At the PBEsol level, SrZrSb [I4/mmm] (+3.6% biaxial strain in the (001) plane, other dimensions held) shows a DOS within ~0.2 eV of EF of 1.015 states/eV per atom, a strain energy of 26.20 meV per atom and an average in-plane stress (σxx + σyy)/2 (tensile > 0) of 3.778 GPa. According to MACE-MPA-0 (machine-learned potential), Ca2MoAgO6 [C2/m] has a bulk modulus B0 of 82 GPa. At the HSE06 level, W2Ru3Ni [Cm] (+2.4% biaxial strain in the (100) plane) shows a DOS within ~0.2 eV of EF of 0.737 states/eV per atom, a strain energy of 19.86 meV per atom and an average in-plane stress (σxx + σyy)/2 (tensile > 0) of 9.877 GPa. According to HSE06, C14 TiCr2 [P63/mmc] (biaxial ε∥ = -1%, (0001) plane) has a calculated band-gap energy of 0.00 eV. At the PBEsol level, PdAu6 [R-3m] shows a ΔHf of -0.02 eV/atom. According to r2SCAN+D3(BJ), 2H-niobium disulphide (biaxial ε∥ = +2.25%, (0001) plane) has a DOS within ~0.2 eV of EF of 0.981 states/eV per atom, a strain energy of 14.13 meV per atom and an average in-plane stress (σxx + σyy)/2 (tensile > 0) of 5.247 GPa. According to PBEsol, SnGe5Se12 [C2] (uniaxial strain ε = +1% along [100]) has a calculated min. direct gap of 1.494 eV. At the r2SCAN level, Sn6GeSi5 [P3m1] (biaxial ε∥ = +1.5%, (11-20) plane) shows a strain energy of 4.454 meV per atom and an average in-plane stress (σxx + σyy)/2 (tensile > 0) of 1.749 GPa. According to PBEsol+D3(BJ), C10H6Tl2F4N4 [C2/m] (under 4 GPa) has a CBM effective mass of 1.35 mₑ. At the SevenNet-l3i5 (machine-learned potential) level, Sn3CuAg2 [R-3c] shows a mean atomic volume of 22.4 Å^3/atom. According to MACE-MPA-0 (machine-learned potential), Nb5Ru [P4/mmm] (+2% biaxial strain parallel to (001), zero out-of-plane strain) has a strain energy of 19.80 meV per atom and an average in-plane stress (σxx + σyy)/2 (tensile > 0) of 8.627 GPa. At the rev-vdW-DF2 level, tungsten trisulphide (WS3) [Pbcn] shows an orientationally averaged effective hole mass (harmonic average) of 1.936 mₑ. According to LDA, Mg2NiCu [Fm-3m] has a mean atomic volume of 13.6 Å^3/atom. According to PBEsol+DMFT, Fe3In4 [C2/m] (at 4 GPa) has a maximum dynamically screened moment of a d shell in the paramagnetic state of 1.487 Bohr magnetons, a largest equal-time local magnetic moment of any d shell of 2.179 Bohr magnetons and a quasi-particle mass in units of the bare band mass of 3.769. According to PBEsol, In5PSb4 [Cmmm] (under 2 GPa) has a calculated band-gap energy of 0.00 eV. According to MACE-MPA-0 (machine-learned potential), SrMnPtAs2 [F222] has a mean atomic volume of 21.0 Å^3/atom. At the r2SCAN level, La2MoWN6 [R3] shows a mean atomic volume of 13.1 Å^3/atom. According to PBEsol, MgAgAlSe3 [Cm] (uniaxial strain ε = -1% along [010]) has a mean atomic volume of 24.8 Å^3/atom. At the SOGGA level, Co5GaAl4 [P4/mmm] shows a ΔHf of -0.57 eV/atom. At the BEEF-vdW level, LaNi [P63/mmc] shows a mean atomic volume of 24.0 Å^3/atom. According to MACE-MPA-0 (machine-learned potential), Cs2PtCl4IBr [I4mm] has a bulk modulus B0 of 8 GPa. According to PBEsol, Zr12AlGaO2 [R-3] (+1% biaxial strain in the (0001) plane) has a calculated band-gap energy of 0.00 eV. At the r2SCAN level, CrTi2NbN4 [I-4m2] shows a DOS within ~0.2 eV of EF of 0.395 states/eV per atom, a spin polarization near EF of 9.84 % and a largest atomic spin magnetic moment of 2.861 Bohr magnetons. According to PBEsol, Sn4SiGe3 [R3m] (+0.75% uniaxial strain along [0001]) has a DOS within ~0.2 eV of EF of 0.138 states/eV per atom, a strain energy of 0.333 meV per atom and a uniaxial stress (+ tensile, − compressive) of 0.630 GPa.